Calculated properties

Y3CBi in P4/mbm, (100) surface, 10.3 Å film
functional: SG4
density of states within about 0.2 eV of the Fermi level: 0.855 states/eV per atom

RhCo2Ni2Al5(110) slab in P4/mmm, 6.1 Å film
functional: DFT-HSE06
density of states within about 0.2 eV of the Fermi level: 0.291 states/eV per atom
largest spin moment on one atom: 1.578 μB